Calculated properties

low-density non-crystalline InGaZnO4 (mass density 5.24 g/cm³), In atom (bonded to 6 O; to 5 O without the defect; 2.60 Å from the defect) at interstitial H (charge +1; as a hydroxyl; nearest metals Ga at 2.3 Å, Zn at 2.6 Å, In at 2.6 Å, Zn at 3.1 Å and Zn at 3.4 Å) by r2SCAN (remark: such values missed their lab check, which had only other elements; a learned potential made the glass; the sign means little, as η is near 1) -> indium-115 quadrupolar coupling C_Q -218 MHz, EFG asymmetry parameter η 0.92
diamond cubic silicon, B(Si)-Fe(i), charge 0, spin 3/2, about C3v symmetry, nucleus: Si with 4 Si at 2.36 to 2.39 Å and 1 Fe at 2.81 Å, 2.81 Å from the atom with the most spin, mean of 3 alike by PBEsol on HSE06 geometries (remark: the isotropic part lacks core polarization) -> isotropic part of the ²⁹Si hyperfine tensor -7.42 MHz, axial component b of the ²⁹Si hyperfine tensor (A∥ = a + 2b) 0.85 MHz
gaseous MnOBr2⁻, quintet, anion of: dibromooxomanganese by ωB97X-D3(BJ) -> harmonic wavenumber of normal mode 1 of 6 in order of increasing frequency 63 cm^-1, harmonic wavenumber of normal mode 2 of 6 in order of increasing frequency 85 cm^-1, harmonic wavenumber of normal mode 3 of 6 in order of increasing frequency 131 cm^-1, harmonic wavenumber of normal mode 4 of 6 in order of increasing frequency 218 cm^-1, harmonic wavenumber of normal mode 5 of 6 in order of increasing frequency 281 cm^-1, harmonic wavenumber of normal mode 6 of 6 in order of increasing frequency 508 cm^-1
Ti single atom + V_S(top) + V_S(bottom), nearest pair, in free-standing 1T-TiS2 monolayer by RPBE on r2SCAN+rVV10 geometries (remark: not checked against measurements; the empty opening is metastable) -> E_b for penetration through the sheet, from the most stable site 0.91 eV
aluminum nitride (AlN) in P6_3mc, Sn on Al's site at the inversion domain boundary of the type IDB* on (10-10), net charge +1 e by PBEsol on r2SCAN geometries (remark: not checked against measurements) -> ΔE_seg (site adjacent to the fault plane, nearest position, negative = segregation favored) 0.137 eV, minimum segregation energy among sites near the fault, negative if attractive -0.015 eV
the gas-phase dissociative electron attachment e⁻ + ZrCl2(OH)2 → ZrCl(OH)2 + Cl⁻ by CCSD(T)//ωB97X-D3(BJ) (remark: not checked against measurements) -> thermochemical threshold at 0 K 1.52 eV
clean TiN (100) facet, HfCl4 adsorbed on a full inhibitor layer of aniline (bound by aniline → C6H6N* + ½ H2; 4.5 per nm²), less one molecule per cell,, cell footprint 1.78 nm² by transition-state theory on optB88-vdW//r2SCAN+rVV10 (remark: not checked against measurements; with estimated vibrations) -> Arrhenius activation energy for molecular desorption (250 °C) 0.63 eV, log10 of the rate constant for non-dissociative desorption in s⁻¹ at 150 °C 9.4, log10 of the rate constant for non-dissociative desorption in s⁻¹ at 250 °C 10.8, log10 of the rate constant for non-dissociative desorption in s⁻¹ at 350 °C 11.8
MgO in Fm-3m, P on O's site, charge +1, spin 1, about D3d symmetry, nucleus: O with 6 Mg at 2.08 to 2.10 Å, 5.95 Å from the atom with the most spin, mean of 6 alike by HSE06 -> isotropic part of the ¹⁷O hyperfine tensor -0.38 MHz, oxygen-17 anisotropic hyperfine constant b, defined by A∥ = a + 2b -0.31 MHz, ¹⁷O quadrupole coupling constant 0.04 MHz, net spin within the atom's Voronoi cell 0.003 electrons, p-projected spin magnetization within the atom's PAW sphere 0.003 electrons